First-principles data

Task: estimate the RPBE//r2SCAN+rVV10 result for the reaction NH2* + N2H4 → NHNH2* + NH3 (surface group's replacement) on GaN(10-10) with NH<sub>2</sub> on every surface Ga and H on every surface N, one per atom (0.99 nm² simulation cell) (remark: not checked against measurements).
Answer: adsorption energy before reaction (negative if bound) 0.02 eV, reaction energy from separated reactants to separated products 0.14 eV, E<sub>rxn</sub> at the most stable site found (separated products vs. separated reactants) -0.01 eV, reaction energy to the adsorbed product state, referenced to the separated reactants, before desorption 0.15 eV and energy required to desorb the gaseous product -0.01 eV

Q: What does r2SCAN+rVV10 give for the etch step *Al + *NH2 + HBr(g) → *Al-Br + NH3(g) (HBr turning NH2 into NH3; once the site has reacted with 2 HBr) on clean (10-10) facet of AlN (lateral cell size: 0.93 nm²) (remark: not checked against measurements)?
A: The reactant adsorption energy (negative if bound) is -0.93 eV and the reaction energy from separated reactants to separated products is 0.87 eV.

Task: estimate the ωB97M-V//r2SCAN+rVV10 result for the ligand transfer F* + HCOOH → HCOO* + HF, which hands HCOO to a top La atom (originally bonded to 9 F) on LaF3(0001) (1.33 nm² cell) (remark: not checked against measurements).
Answer: adsorption energy before reaction (negative if bound) -0.98 eV, reaction energy from the separated reactants to the separated products -0.06 eV, reaction energy to the adsorbed products, referenced to the separated reactants, excluding desorption -0.95 eV and E<sub>des</sub>(product) 0.88 eV

Task: estimate the HSE06-D3(BJ)//r2SCAN+rVV10 with a ωB97M-V cluster correction result for the etch step (*GeH)(*Si)2SiH + HF(g) → (*Si)2SiHF + *GeH2 (HF breaking the Si-Ge dimer bond) on Si0.5Ge0.5(100)-(2×1), with one H on each dimer atom (at the Si that starts bonded to H at 1.49, Si at 2.35, Si at 2.36 and Ge at 2.46 Å, whose 2.46 Å bond breaks, 1.22 nm² cell) (remark: not checked against measurements; one random arrangement of the alloy).
Answer: reactant adsorption energy (negative if bound) -0.20 eV

Task: estimate the HSE06-D3(BJ)//r2SCAN+rVV10 result for the reaction GeH3SiH3(g) + H* → GeH3* + SiH4(g) (exchange with a surface group; the molecule's Ge atom gives one of its own H atoms to the leaving group, and takes the surface's) at a surface Ge atom on H-covered Ge(111) (1.25 nm² cell) (remark: not checked against measurements).
Answer: adsorption energy before reaction (negative if bound) -0.36 eV, reaction energy from separated reactants to separated products -0.53 eV, reaction energy to the adsorbed product state, referenced to the separated reactants, before desorption -0.74 eV and energy required to desorb the gaseous product 0.21 eV

Q: What does r2SCAN+rVV10 give for the ligand transfer F* + SiCl2(CH3)2 → Cl* + SiFCl(CH3)2, which hands Cl to a top Ga atom (originally bonded to 5 F) on GaF<sub>3</sub> in amorphous form (in-plane supercell area: 1.39 nm2) (remark: not checked against measurements; one site of one small amorphous model)?
A: The adsorption energy before reaction (negative if bound) is -0.67 eV, the reaction energy from the separated reactants to the separated products is -0.83 eV, the reaction energy to the adsorbed products, referenced to the separated reactants, excluding desorption is -1.24 eV and the E<sub>des</sub>(product) is 0.41 eV.

Q: What does r2SCAN+rVV10 give for the reaction Ge-O-H* + SiH3(NiPr2) → Ge-O-SiH3* + HNiPr2 (next cycle's ligand exchange; following O-H* + GeCl4 → O-GeCl3* + HCl and then O-GeCl3* + H2O → O-GeCl2(OH)* + HCl and then O-GeCl2(OH)* + H2O → O-GeCl(OH)2* + HCl and then O-GeCl(OH)2* + H2O → O-Ge(OH)3* + HCl; the grafted Ge is bonded to one O of the surface) on α-cristobalite SiO<sub>2</sub>(101) with a single-silanol density of 4.9 nm⁻² (computational cell spanning 1.63 nm^2) (remark: not checked against measurements)?
A: The reactant adsorption energy (negative if bound) is -0.93 eV, the reaction energy from separated reactants to separated products is -0.48 eV, the ΔE from infinitely separated reactants to infinitely separated products for the best of the sites tested is -0.74 eV, the ΔE<sub>rxn</sub> from separated reactants to products still adsorbed on the surface is -1.15 eV and the ΔE<sub>des</sub> (gaseous product) is 0.67 eV.

Task: estimate the RPBE//r2SCAN+rVV10 result for the reaction N-H* + P(NMe2)3 → N-P(NMe2)2* + HNMe2 (first ligand exchange) on β-Si<sub>3</sub>N<sub>4</sub>(0001) with respective NH<sub>2</sub> and NH surface densities of 6.0 and 6.0 nm⁻² (computational cell spanning 1.50 nm^2) (remark: not checked against measurements).
Answer: reactant adsorption energy (negative if bound) 0.28 eV, reaction energy from separated reactants to separated products 0.27 eV, ΔE<sub>rxn</sub> from separated reactants to products still adsorbed on the surface 0.44 eV and ΔE<sub>des</sub> (gaseous product) -0.17 eV

Q: What does HSE06-D3(BJ)//r2SCAN+rVV10 give for the reaction O-H* + SiI4 → O-SiI3* + HI (first ligand exchange) on hydroxylated monoclinic HfO2(-111), with 2.3 terminal OH and 2.3 bridging OH per nm² (1.31 nm² cell) (remark: not checked against measurements; includes a rearrangement of the surface; the reference surface relaxed to a lower form; the surface rearranged as it relaxed)?
A: The reactant adsorption energy (negative if bound) is -1.88 eV.

Q: What does ωB97M-V//r2SCAN+rVV10 give for the reaction NH3(g) → NH2* + H* (dissociative adsorption) at two top atoms that face each other across a trough (bare Si and bare Si) on otherwise H-terminated Si(110) (1.25 nm² simulation cell) (remark: not checked against measurements)?
A: The adsorption energy before reaction (negative if bound) is -1.87 eV and the E<sub>rxn</sub> (product vs. separated reactants) is -2.87 eV.

Task: estimate the HSE06-D3(BJ)//r2SCAN+rVV10 result for the etch step (*C)3CF + F(g) → (*C)2CF2 + *C• (F• breaking the C-C back bond) on diamond(111), with one F on each top C atom (0.88 nm² cell) (remark: not checked against measurements).
Answer: adsorption energy before reaction (negative if bound) -0.03 eV

Q: What does HSE06-D3(BJ)//r2SCAN+rVV10 give for the reaction O-H* + GeMe4 → O-GeMe3* + CH4 (first ligand exchange) on hydroxylated α-Al2O3(0001), with 15.3 bridging OH per nm² (1.37 nm² cell) (remark: not checked against measurements)?
A: The reactant adsorption energy (negative if bound) is -0.55 eV, the reaction energy from separated reactants to separated products is 0.68 eV, the ΔE from infinitely separated reactants to infinitely separated products for the best of the sites tested is -0.77 eV, the ΔE<sub>rxn</sub> from separated reactants to products still adsorbed on the surface is 0.44 eV and the ΔE<sub>des</sub> (gaseous product) is 0.25 eV.

Q: What does r2SCAN+rVV10 give for the reaction AsH2C(CH3)3(g) + Cl* → AsHC(CH3)3* + HCl(g) (exchange with a surface group; the molecule's H atom bonds to the surface group's Cl atom, and the rest of the molecule stays on the surface) at a surface Ga atom on GaP(110) slab, otherwise clean (a neighbouring P is H-terminated, 1.25 nm² supercell) (remark: not checked against measurements)?
A: The reactant adsorption energy (negative if bound) is -1.15 eV and the reaction energy from separated reactants to separated products is 0.75 eV.

Q: What does rev-vdW-DF2//r2SCAN+rVV10 give for the reaction O-H* + Zr(OMe)4 → O-Zr(OMe)3* + MeOH (first ligand exchange) on hydroxylated ZrO<sub>2</sub>(-111) of the monoclinic phase, with 4.5 bridging OH groups per nm² (computational cell spanning 1.33 nm^2) (remark: not checked against measurements; includes a rearrangement of the surface)?
A: The reactant adsorption energy (negative if bound) is -3.58 eV.

Task: estimate the rev-vdW-DF2//r2SCAN+rVV10 result for the ligand transfer O* + COF2 → O-COF* + F*, which hands F to a top Ti atom (originally bonded to 5 O) on bare rutile TiO2(110) (1.15 nm² cell) (remark: not checked against measurements; sensitive to the slab's thickness).
Answer: adsorption energy before reaction (negative if bound) -0.97 eV and product energy with respect to the separated reactants -2.20 eV

Q: What does rev-vdW-DF2//r2SCAN+rVV10 give for the reaction AsH3(g) → AsH2* + H* (dissociative adsorption; AsH2 goes to the Ga atom and H to the As atom) at two bonded surface atoms (bare Ga and bare As) on clean GaAs(110), strained by −3.0% in its plane (1.27 nm² cell) (remark: not checked against measurements)?
A: The adsorption energy before reaction (negative if bound) is -0.49 eV, the E<sub>rxn</sub> (product vs. separated reactants) is -0.01 eV and the reaction energy ΔE, separated reactants → product, at the most favorable site found is -0.54 eV.